{"compound": "the aqueous cleavage of the Ge-S bond of Ge(OH)3-SGeH3 (a cluster model of sulfur-passivated germanium) by acid hydrolysis with H3O⁺", "system": "3 further explicit waters, etchant at 1 mol/L, associative path", "method": "PBE0-D3(BJ)/SMD//B3LYP-D4", "remark": "this method missed its lab check; probably too high, as the hydronium must stay beside the bond", "Gibbs free energy barrier at 25 °C (largest rise from the reactants or any preceding minimum) [kJ mol⁻¹]": 100.0, "log10 k (Eyring, per bond, k in s⁻¹, 25 °C, 1 M etchant)": -4.7}
{"compound": "β-Ga2O3", "space_group": "No. 12", "system": "Ga vacancy (V_Ga), 4-coordinate Ga site, mean Ga–O bond length 1.84 Å, spin-only moments 1 μB (charge -2) and 0 μB (charge -3), charge -3 in a higher-lying local minimum", "method": "HISS + one-dimensional multiphonon theory with HSE06 coupling", "remark": "one charge is never the lowest (negative U); an unsure charge correction; such values missed their lab check badly, and real capture can be far faster", "σ_n (direct multiphonon, 300 K, q = -2) [cm²]": 1.7e-20}